First-principles data

ordered Zr0.5Ti0.5NCl (space group P2/m) was studied in PBE+D3(BJ), where its mean electron effective mass equals 1.32 electron masses.
Within DFT-LDA, phosphorus on the nitrogen site (P_{N}) in rock-salt ZrN (space group Fm-3m) (1/16 substitution) is found to have a density of states within about 0.4 eV of the Fermi level of 0.324 states/eV per atom.
Within PET-MAD-S 1.6 (machine-learned potential), Al6P2As3Sb (space group Cm) is found to have a volume of 23.1 Å³ per atom.
Within PBE+D3(BJ), BiSb3Se3Te3 (space group Cm) is found to have a lattice constant a of 7.232 Å, a lattice constant b of 4.176 Å and a lattice constant c of 19.46 Å.
A neutral tellurium self-interstitial (Te_{i}) in NaAgTe (space group P4/nmm) (24-atom simulation cell, with respect to the elemental phases) was studied in DFT (PBE), where its formation energy equals 1.73 eV.
Within DFT (r2SCAN), Ge substituting for Ga (site 3 of 5) in InGa5P6 (space group P3m1) (1 in 15) is found to have a substitution energy of 1.77 eV.
ZrCo6Si2Ge4 (space group P-6m2) was studied in RPBE (remark: doubtful: the average over energy may be far from the value at the Fermi level itself, and can even change the other way), where its density of states within about 0.4 eV of the Fermi level equals 0.638 states/eV per atom.
A neutral vacant lead site (Va_{Pb}) in CaPbF4 (space group R-3m) (biaxially strained by -1% in the (0001) plane ({111} in cubic notation), cell of 24 atoms, elemental reference states) was studied in SevenNet-l3i5 (machine-learned potential), where its formation energy equals 5.19 eV.